DFT results

Hf3B4Se (P-6m2), spin-orbit: if heavy
functional: Ziman's formula (on r2SCAN's electron-phonon coupling, with PBEsol's spin-orbit correction)
phonon-limited TCR at 300 K (r2SCAN, including any SOC correction): 0.446 % per K

Hf2TaBe2Ge2 (#71), spin-orbit: if heavy
functional: Ziman's formula (on r2SCAN's electron-phonon coupling, with PBEsol's spin-orbit correction)
phonon-limited TCR at 300 K (r2SCAN, including any SOC correction): 0.385 % per K

MgPt5Si (#123), spin-orbit: if heavy
functional: Ziman's formula (on r2SCAN's electron-phonon coupling, with PBEsol's spin-orbit correction)
phonon-limited TCR at 300 K (r2SCAN, including any SOC correction): 0.353 % per K

Sc3HfN4 (#65), spin-orbit: if heavy
functional: Ziman's formula (on r2SCAN's electron-phonon coupling, with PBEsol's spin-orbit correction)
phonon-limited TCR at 300 K (r2SCAN, including any SOC correction): 0.526 % per K

Hf5Zr2N2 (#12)
functional: Ziman's formula (on r2SCAN's electron-phonon coupling, with PBEsol's spin-orbit correction)
phonon-limited TCR at 300 K (r2SCAN, including any SOC correction): 0.365 % per K

WTcSiP (#25), spin-orbit: if heavy
functional: Ziman's formula (on r2SCAN's electron-phonon coupling, with PBEsol's spin-orbit correction)
phonon-limited TCR at 300 K (r2SCAN, including any SOC correction): 0.385 % per K

Zr4B4BiS (#187), spin-orbit: if heavy
functional: Ziman's formula (on r2SCAN's electron-phonon coupling, with PBEsol's spin-orbit correction)
phonon-limited TCR at 300 K (r2SCAN, including any SOC correction): 0.386 % per K

OsIr7Al8 (#221), spin-orbit: if heavy
functional: Ziman's formula (on r2SCAN's electron-phonon coupling, with PBEsol's spin-orbit correction)
phonon-limited TCR at 300 K (r2SCAN, including any SOC correction): 0.409 % per K